Computed values

Q: What does AM05 give for HgSiF6 (space group R-3)?
A: The cell volume per atom is 12 Å³/atom.